Calculated properties

Compound & Theory & Remark & Activation barrier from the adsorbed reactant [eV] \\
\hline
*Si(CH3)(OC(CF3)(CHC(CF3)(O))) → *SiOC(CF3)(CHC(CF3)(O)) + *CH3 step on ruthenium (0001) & RPBE//rev-vdW-DF2 & - & 1.18 \\
N(CH3)2 loss from MoO(N(CH3)2)* to give MoO* + N(CH3)2* on molybdenum (111) & r²SCAN+rVV10//rev-vdW-DF2 & the same calculation in rev-vdW-DF2 missed its lab check & 0.75 \\